DFT results

transition-state theory on HSE06-D3(BJ)//r2SCAN+rVV10 predicts that the reaction O-H* + HfCl4 → O-HfCl3* + HCl at a full inhibitor layer of butyl(dimethylamino)dimethylsilane (bound by SiMe2(nBu)(NMe2) + H* → SiC6H15* + C2H7N; 2.1 per nm²), less one molecule per cell, on amorphous SiO2 with 4.1 OH per nm² (1.45 nm² cell, gas at 10 Pa) (remark: not checked against measurements; one patch of a glass that a learned potential made; the slab has a lower form; with estimated vibrations) has a lg(r_net / s⁻¹) per site, competing pathways excluded, T = 150 °C of 4.1, a lg(r_net / s⁻¹) per site, competing pathways excluded, T = 250 °C of 3.7 and a lg(r_net / s⁻¹) per site, competing pathways excluded, T = 350 °C of 3.1. transition-state theory on rev-vdW-DF2//r2SCAN+rVV10 predicts that the reaction Hf(OiPr)4 → C12H27HfO4* + H* (by C-H scission; Hf(OiPr)4 = tetraisopropoxohafnium) at a full inhibitor layer of aniline (bound by aniline → C6H6N* + ½ H2; 1.9 per nm²), less one molecule per cell, on bare Ru(0001) (1.57 nm² cell, gas at 10 Pa) (remark: not checked against measurements; assumes that the H is carried off; with estimated vibrations) has a lg(r_net / s⁻¹) per site, competing pathways excluded, T = 150 °C of 3.2, a lg(r_net / s⁻¹) per site, competing pathways excluded, T = 250 °C of 4.0 and a lg(r_net / s⁻¹) per site, competing pathways excluded, T = 350 °C of 4.0. transition-state theory on r2SCAN+rVV10 gives the reaction Ru(dmbd)(CO)3 → Ru(dmbd)(CO)2* + CO* (Ru(dmbd)(CO)3 = tricarbonyl(2,3-dimethylbutadiene)ruthenium) at a full inhibitor layer of aniline (bound by aniline → C6H6N* + ½ H2; 4.5 per nm²) on pristine TiN(100) (1.78 nm² cell, gas at 10 Pa) (remark: not checked against measurements; from a constrained structure, not a true saddle; its electronic state is in doubt; the final products' energy is unknown; the inhibitors move aside, over an unknown barrier; with estimated vibrations) a lg(r_net / s⁻¹) per site, competing pathways excluded, T = 150 °C of -43.2, a lg(r_net / s⁻¹) per site, competing pathways excluded, T = 250 °C of -35.5 and a lg(r_net / s⁻¹) per site, competing pathways excluded, T = 350 °C of -30.2. transition-state theory on optB88-vdW//r2SCAN+rVV10 gives the reaction MoCl5 → MoCl4* + Cl* at a full inhibitor layer of methanesulfonic acid (bound by MeSO3H → CH3SO3* + ½ H2; 6.1 per nm²) on bare W(110) slab (1.48 nm² cell, gas at 10 Pa) (remark: not checked against measurements; each molecule is taken to wait as the bound ion; from a constrained structure, not a true saddle; the adsorbed precursor is ionized, so this holds only at about one per cell; the final products' energy is unknown; with estimated vibrations) a lg(r_net / s⁻¹) per site, competing pathways excluded, T = 250 °C of -33.2, a lg(r_net / s⁻¹) per site, competing pathways excluded, T = 400 °C of -23.5 and a lg(r_net / s⁻¹) per site, competing pathways excluded, T = 550 °C of -19.2. transition-state theory on r2SCAN+rVV10 predicts that the reaction Hf(NMe2)4 → Hf(NMe2)3* + NMe2* (Hf(NMe2)4 = tetrakis(dimethylamido)hafnium) at a full inhibitor layer of butanal (bound by butanal → C4H7O* + ½ H2; 5.9 per nm²) on bare Mo(110) slab (1.54 nm² cell, gas at 10 Pa) (remark: not checked against measurements; from a constrained structure, not a true saddle; the final products' energy is unknown; with estimated vibrations) has a lg(r_net / s⁻¹) per site, competing pathways excluded, T = 150 °C of -66.7, a lg(r_net / s⁻¹) per site, competing pathways excluded, T = 250 °C of -55.2 and a lg(r_net / s⁻¹) per site, competing pathways excluded, T = 350 °C of -47.3. transition-state theory on rev-vdW-DF2//r2SCAN+rVV10 predicts that the reaction O-[C5H13O2Si]* + Hf(MeCp)2Me(OMe) → O-Hf(MeCp)2(OMe)* + [C5H13O2Si]Me* (Hf(MeCp)2Me(OMe) = methoxo(methyl)bis(methylcyclopentadienyl)hafnium) at a full inhibitor layer of trimethoxy(propyl)silane (bound by Si(nPr)(OMe)3 + H* → SiC5H13O2* + CH4O; 2.5 per nm²), less one molecule per cell, on amorphous HfO2 with 6.7 OH per 100 Å² of surface (1.19 nm² cell, gas at 10 Pa) (remark: not checked against measurements; a spectator ligand has slipped on or left its metal; an unconfirmed saddle; one patch of a glass that a learned potential made; the product can fall back, so it assumes a further step that takes 1 s; with estimated vibrations) has a lg(r_net / s⁻¹) per site, competing pathways excluded, T = 150 °C of -21.1, a lg(r_net / s⁻¹) per site, competing pathways excluded, T = 250 °C of -20.3 and a lg(r_net / s⁻¹) per site, competing pathways excluded, T = 350 °C of -19.8. transition-state theory on HSE06-D3(BJ)//r2SCAN+rVV10 gives the reaction [C11H19O2]* + RuO4 → [C11H19O2]O2RuO2* at a full inhibitor layer of 2,2,6,6-tetramethyl-3,5-heptanedione (enol) (bound by Hthd + NH2* → C11H19O2* + NH3; 1.7 per nm²), less one molecule per cell, on amorphous Si3N4 with 4.3 NH2 and 4.3 NH per nm² (1.16 nm² cell, gas at 10 Pa) (remark: not checked against measurements; its edge-sharing tetrahedra may be unusually reactive; one patch of a glass that a learned potential made; the product can fall back, so it assumes a further step that takes 1 s; the reference layer relaxed to a lower form; the slab has a lower form; with estimated vibrations) a lg(r_net / s⁻¹) per site, competing pathways excluded, T = 150 °C of 3.4, a lg(r_net / s⁻¹) per site, competing pathways excluded, T = 250 °C of 2.8 and a lg(r_net / s⁻¹) per site, competing pathways excluded, T = 350 °C of 2.5. transition-state theory on r2SCAN+rVV10 predicts that the reaction O-H* + MoCl5 → O-MoCl4* + HCl at a full inhibitor layer of trichloro(propyl)silane (bound by Si(nPr)Cl3 + H* → SiC3H7Cl2* + HCl; 2.7 per nm²), less one molecule per cell, on amorphous Al2O3 with 7.2 OH per nm² (1.11 nm² cell, gas at 10 Pa) (remark: not checked against measurements; one patch of a glass that a learned potential made; the slab has a lower form; with estimated vibrations) has a lg(r_net / s⁻¹) per site, competing pathways excluded, T = 250 °C of 1.6, a lg(r_net / s⁻¹) per site, competing pathways excluded, T = 400 °C of 1.0 and a lg(r_net / s⁻¹) per site, competing pathways excluded, T = 550 °C of 0.6. transition-state theory on optB88-vdW//r2SCAN+rVV10 predicts that the reaction O-H* + HfCl4 → O-HfCl3* + HCl at a full inhibitor layer of trimethoxy(propyl)silane (bound by Si(nPr)(OMe)3 + H* → SiC5H13O2* + CH4O; 1.6 per nm²), less one molecule per cell, on amorphous Ta2O5 with 4.7 OH per 100 Å² of surface (1.27 nm² cell, gas at 10 Pa) (remark: not checked against measurements; one patch of a glass that a learned potential made; the slab has a lower form; with estimated vibrations) has a lg(r_net / s⁻¹) per site, competing pathways excluded, T = 150 °C of 4.2, a lg(r_net / s⁻¹) per site, competing pathways excluded, T = 250 °C of 4.1 and a lg(r_net / s⁻¹) per site, competing pathways excluded, T = 350 °C of 4.1. transition-state theory on optB88-vdW//r2SCAN+rVV10 gives the reaction HfCp2Me2 → Hf(C5H5)Me2* + C5H5* (HfCp2Me2 = bis(cyclopentadienyl)dimethylhafnium) on bare Cu(111) slab (0.88 nm² cell, gas at 10 Pa) (remark: r2SCAN+rVV10 missed its lab check on sticking probabilities; crowded by its periodic images; the product can fall back, so it assumes a further step that takes 1 s; with estimated vibrations) a lg(r_net / s⁻¹) per site, competing pathways excluded, T = 150 °C of -9.1, a lg(r_net / s⁻¹) per site, competing pathways excluded, T = 250 °C of -9.4, a lg(r_net / s⁻¹) per site, competing pathways excluded, T = 350 °C of -10.2 and a lg(r_net / s⁻¹) per site, competing pathways excluded, T = 450 °C of -10.7. transition-state theory on HSE06-D3(BJ)//r2SCAN+rVV10 predicts that the reaction Si-H* + SiMe3(NMe2) → Si-SiMe3* + HNMe2 (SiMe3(NMe2) = (dimethylamino)trimethylsilane) on Si(100)-(2×1), with one H on each dimer atom (1.18 nm² cell, gas at 10 Pa) (remark: r2SCAN+rVV10 missed its lab check on sticking probabilities) has a lg(r_net / s⁻¹) per site, competing pathways excluded, T = 150 °C of -10.7, a lg(r_net / s⁻¹) per site, competing pathways excluded, T = 250 °C of -9.0, a lg(r_net / s⁻¹) per site, competing pathways excluded, T = 350 °C of -7.9 and a lg(r_net / s⁻¹) per site, competing pathways excluded, T = 450 °C of -7.0.